Simulation summary

Crystal	System	Method	Remark	Result
HNEt2 adsorbed on amorphous SiO2 with 4.1 OH per nm²	adsorbed without dissociation, 0.69/nm²	r2SCAN+rVV10	one small patch, and a learned potential made the glass; the surface is metastable, as it has a lower form; at best metastable, as a reacted form is lower in r2SCAN+rVV10	net Bader charge on the adsorbate 0.13 e; vacuum level shift on adsorption -0.26 eV
wz-ZnO with a cation-site Be concentration of 8.33%	(0001) film, equibiaxial strain -3%, one SQS realization (Zn44Be4O48), single polarization domain	DFT (r2SCAN)	not checked against measurements	piezoelectric constant e33 0.88 C/m²; piezoelectric constant e31 -0.84 C/m²; piezoelectric constant e15 -0.62 C/m²; piezoelectric constant e31,f of a clamped film -1.21 C/m²
OCH3 adsorbed on bare Cu(111)	coverage 1.14 per nm², intact	vdW-DF2	-	shortest bond from adsorbate O to surface Cu 2.08 Å
gaseous Nb(NMe2)5	name: pentakis(dimethylamido)niobium	binary-encounter-Bethe (BEB) theory on Hartree-Fock orbitals with an ωB97M-V threshold	not checked against measurements; Hartree-Fock's electronic state may differ from DFT's	total electron-impact ionization cross section at 8 eV 0.469 Å²; total electron-impact ionization cross section at 10 eV 1.62 Å²; total electron-impact ionization cross section at 12 eV 3.29 Å²; total electron-impact ionization cross section at 15 eV 6.82 Å²; total electron-impact ionization cross section at 20 eV 15.8 Å²; total electron-impact ionization cross section at 30 eV 29.7 Å²